formula & space group & case & functional & result \\
\hline
VSSe & P-6m2 & - & PBE+D3(BJ) & formation energy -0.83 eV per atom \\
monoclinic AuInCl$_{4}$ & C2/m, No. 12 & P = 2 GPa & PET-OMat-S+D3(BJ) (machine-learned potential) & volume 23.5 Å³ per atom \\